Calculated properties

formula & system & theory & Mn impurity moment [μB] \\
\hline
manganese at a Σ5 coincidence-site-lattice symmetric tilt boundary in fcc Cu, (210) plane and [001] tilt axis & substituted for Cu, areal solute concentration 7.0 atoms/nm² & GGA-PBEsol & 3.80 \\